DFT results

Calculations on NaMo2O4 [C2/m] with DFT (r2SCAN) yield a magnetic moment of 0.00 Bohr magnetons per atom.

Calculations on Li5GeN3 [Imm2] with DFT (r2SCAN) yield a mass density of 3.07 g/cc and an E_coh of 3.51 eV/atom. Experimentally, Li5GeN3 (cubic, Ia-3) has a density of 2.98 g/cm³ (X-ray).